crystal & space group & system & functional & result \\
\hline
In3Ga2As2Sb3 & I-4m2 & (100) surface, 8.7 Å film & r2SCAN & avg. NN distance r$_{NN}$ 2.634 angstrom; z$_{max}$ − z$_{min}$ of the slab's atomic positions 7.604 angstrom; separation of the closest pair of atoms 2.433 angstrom \\
Ba3 Mg2(101) surface & No. 123 & 4.2 Å thin film & r2SCAN & avg. NN distance r$_{NN}$ 3.547 angstrom; z$_{max}$ − z$_{min}$ of the slab's atomic positions 3.429 angstrom; separation of the closest pair of atoms 3.095 angstrom \\
Po2 Rb3 Se2 Ta1(110) surface & No. 42 & 8.5 Å thin film & HSE06 & avg. NN distance r$_{NN}$ 2.861 angstrom; z$_{max}$ − z$_{min}$ of the slab's atomic positions 7.381 angstrom; separation of the closest pair of atoms 2.352 angstrom \\
Co2 Mo1 Pt1(100) surface & No. 119 & 3.7 Å thin film & r2SCAN & avg. NN distance r$_{NN}$ 2.528 angstrom; z$_{max}$ − z$_{min}$ of the slab's atomic positions 1.855 angstrom; separation of the closest pair of atoms 2.508 angstrom \\
F6 Hg2 Nb1(10$\bar{1}$0) surface & No. 162 & 13.0 Å thin film & r2SCAN & avg. NN distance r$_{NN}$ 2.098 angstrom; z$_{max}$ − z$_{min}$ of the slab's atomic positions 11.64 angstrom; separation of the closest pair of atoms 1.901 angstrom \\
ScAgZn2 & Fm-3m & (110) surface, 18.0 Å film & r2SCAN & avg. NN distance r$_{NN}$ 2.737 angstrom; z$_{max}$ − z$_{min}$ of the slab's atomic positions 16.11 angstrom; separation of the closest pair of atoms 2.675 angstrom \\
La6In2N & - & (111) film, about 12 Å thick (on the ordered crystal's own axes), with Ga for the outermost In & PBEsol & avg. NN distance r$_{NN}$ 2.666 angstrom; distance between the outermost atomic planes 8.651 angstrom; first-neighbor distance from a substitutional site to the film's host atoms 3.264 angstrom \\
Cl2 K1 Tl1(11$\bar{2}$0) surface & No. 160 & 8.7 Å thin film & HSE06 & avg. NN distance r$_{NN}$ 2.999 angstrom; z$_{max}$ − z$_{min}$ of the slab's atomic positions 6.796 angstrom; separation of the closest pair of atoms 2.877 angstrom \\